Computed values

Within optB86b-vdW on r2SCAN geometries, a vanadium substitutional on Nb in tetragonal Al3 Nb1 in I4/mmm, No. 139 (remark: not checked against measurements) is found to have a solution energy of V relative to bulk V and bulk Nb of 0.67 eV.
Within DFT (r2SCAN), Ta_i in cubic C1 Hf1 in Fm-3m, No. 225 (remark: not checked against measurements) is found to have a dissolution energy of Ta, referenced to bulk Ta of 9.61 eV.
Within RPBE on r2SCAN geometries, an extra Ta atom in amorphous Ru72B28 (relaxed from the largest voids, mean over sites) (remark: not checked against measurements; a learned potential made the glass) is found to have a heat of solution relative to bulk Ta of -0.28 eV.
Within DFT (r2SCAN), germanium interstitial in amorphous SiOCN with 11% hydrogen (total charge +2, EF halfway between the band edges, sample mean over cells with the metal at each cell's lowest-energy site) (remark: not checked against measurements; the glass is a bond-switching model) is found to have a heat of solution relative to bulk Ge of 3.90 eV and a dissolution energy with respect to a free Ge atom of 0.02 eV.
Within DFT (r2SCAN), Pt on Si's site in RhSi in Pnma (rich limits set by the pure elements or spontaneous vacancies, ignoring other compounds) (remark: not checked against measurements) is found to have a Pt impurity formation energy in the Rh-rich limit, referenced to bulk Pt of 1.35 eV and a Pt impurity formation energy in the Si-rich limit, referenced to bulk Pt of 3.05 eV.
Br_i in cubic Ni3 Si1 in Pm-3m, No. 221 (most stable site, Br takes a site of Si and pushes that atom out, Br next to 10 Ni, one Si atom moved from its own site to a site of Ni, host Ni displaced off the lattice sites, Br taken from Br2 gas) was studied in RPBE on rescaled r2SCAN geometries (remark: not checked against measurements; the small cell strains the interstitial, raising its energy), where its solution energy without ZPE correction equals 7.20 eV and its solution energy including r2SCAN zero-point energy equals 7.23 eV.
Co_Si in orthorhombic Ni2 Si1 in Pnma, No. 62 (chemical potentials bounded by the elemental phases or spontaneous vacancy formation, competing compounds not considered) was studied in DFT (r2SCAN) (remark: not checked against measurements), where its Co impurity formation energy in the Ni-rich limit, referenced to bulk Co equals 0.12 eV and its Co impurity formation energy in the Si-rich limit, referenced to bulk Co equals 1.70 eV.
Within rev-vdW-DF2 on r2SCAN+rVV10 geometries, one He atom in amorphous SiOₓ with x = 1.75 (modelled as Si40O70) (at one cell's lowest site, centred 3.08 Å from the nearest atom of the undisturbed glass, closest contact He to O 3.10 Å) (remark: not checked against measurements; the glass is a bond-switching model) is found to have a dissolution energy (referenced to the free gas, negative if favorable) of -0.06 eV.
Within DFT (r2SCAN), a single Rh interstitial in densified amorphous SiO2 (total charge +2, EF halfway between the band edges, sample mean over cells with the metal at each cell's lowest-energy site) (remark: not checked against measurements; the glass is a bond-switching model) is found to have a heat of solution relative to bulk Rh of 5.48 eV and a dissolution energy with respect to a free Rh atom of 0.07 eV.
Interstitial Ir in NbC in Fm-3m was studied in RPBE on r2SCAN geometries (remark: not checked against measurements; the ideal crystal is unstable in this method; it pushes an atom of C off its site), where its dissolution energy of Ir, referenced to bulk Ir equals 7.63 eV.
Within optB86b-vdW on r2SCAN geometries, Be_B in hexagonal B2 Nb1 in P6/mmm, No. 191 (remark: not checked against measurements) is found to have a solution energy of Be relative to bulk Be and bulk B of 0.02 eV.
Within optB86b-vdW on r2SCAN geometries, Sb on Si's site in TiSi2 in Cmcm (the lowest of the inequivalent sites, rich limits set by the pure elements or spontaneous vacancies, ignoring other compounds) (remark: not checked against measurements) is found to have a Sb impurity formation energy in the Ti-rich limit, referenced to bulk Sb of 0.76 eV and a Sb impurity formation energy in the Si-rich limit, referenced to bulk Sb of 1.61 eV.
Within DFT (r2SCAN), a vanadium substitutional on Si in tetragonal Si2 W1 in I4/mmm, No. 139 (remark: not checked against measurements; may not be converged with the cell's size) is found to have a solution energy of V relative to bulk V and bulk Si of 1.82 eV.
Si_Os in cubic Al1 Os1 in Pm-3m, No. 221 was studied in PBEsol on r2SCAN geometries (remark: not checked against measurements), where its solution energy of Si relative to bulk Si and bulk Os equals 0.52 eV.
Within PBEsol on r2SCAN geometries, Cu_Al in cubic Al2 Au1 in Fm-3m, No. 225 (remark: not checked against measurements) is found to have a solution energy of Cu relative to bulk Cu and bulk Al of 1.00 eV.
I_i in orthorhombic Si1 Ti1 in Pnma, No. 62 (lowest-energy site, I referenced to gas-phase I2) was studied in RPBE on rescaled r2SCAN geometries (remark: not checked against measurements; the lowest interstitial has a host atom off its site, which may take a high barrier to reach; in the undisturbed crystal it would dissolve less, bind to vacancies much more strongly and perhaps move faster; the small cell strains the interstitial, raising its energy), where its solution energy without ZPE correction equals 8.03 eV and its solution energy including r2SCAN zero-point energy equals 8.05 eV.
Within PBEsol on r2SCAN geometries, Ta on Hf's site in HfB2 in P6/mmm (rich limits set by the pure elements or spontaneous vacancies, ignoring other compounds) (remark: not checked against measurements; may not be converged with the cell's size) is found to have a Ta impurity formation energy in the Hf-rich limit, referenced to bulk Ta of 0.93 eV and a Ta impurity formation energy in the B-rich limit, referenced to bulk Ta of -2.31 eV.
an additional palladium atom in the amorphous Ti35Al15N50 matrix (inserted into the largest voids, then relaxed, average over sites) was studied in RPBE on r2SCAN geometries (remark: not checked against measurements; a learned potential made the glass; the glass settled further at some sites), where its heat of solution relative to bulk Pd equals 0.83 eV.
Within DD-PBE0 on r2SCAN geometries, an additional iridium atom in the amorphous Nb2O5 matrix (total charge +2, EF halfway between the band edges, sample mean over cells with the metal at each cell's lowest-energy site) (remark: not checked against measurements; a learned potential made the glass; charge or spin leaves the guest in some cells; the glass settled further in some cells) is found to have a dissolution energy with respect to a free Ir atom of -5.19 eV.
One Kr atom in amorphous GeS2 (at one cell's lowest site, centred 3.81 Å from the nearest atom of the undisturbed glass, closest contact Kr to S 3.82 Å) was studied in r2SCAN+rVV10 (remark: not checked against measurements; a learned potential made the glass), where its dissolution energy (referenced to the free gas, negative if favorable) equals -0.31 eV and its vibrational zero-point contribution to the solution energy E_sol equals 0.01 eV.
Within RPBE on r2SCAN geometries, Sc on Zr's site in ZrSi2 in Cmcm (remark: not checked against measurements) is found to have a solution energy of Sc relative to bulk Sc and bulk Zr of 0.18 eV.
N at a vacancy trap on the Ni sublattice of cubic Ni1 Si2 in Fm-3m, No. 225 (N uptake from NH3 with H2 evolution, at a site bordered by 3 Si, counting the cost of creating the vacancy by moving one Ni to its elemental phase) was studied in DFT (r2SCAN) (remark: not checked against measurements), where its solution energy without ZPE correction equals 3.81 eV and its dissolution energy including zero-point vibrational energy equals 3.40 eV.
one additional Ni atom in an sp²-bonded amorphous BN network (total charge +2, EF halfway between the band edges, sample mean over cells with the metal at each cell's lowest-energy site) was studied in PBEsol on r2SCAN geometries (remark: not checked against measurements; the glass is a bond-switching model; the glass settled further in some cells), where its heat of solution relative to bulk Ni equals 2.63 eV and its dissolution energy with respect to a free Ni atom equals -2.82 eV.
an additional cobalt atom in the amorphous Zn2SiO4 matrix (total charge +1, EF halfway between the band edges, sample mean over cells with the metal at each cell's lowest-energy site) was studied in r2SCAN+rVV10 on r2SCAN geometries (remark: not checked against measurements; a learned potential made the glass; charge or spin leaves the guest in some cells), where its heat of solution relative to bulk Co equals 0.24 eV and its dissolution energy with respect to a free Co atom equals -4.65 eV.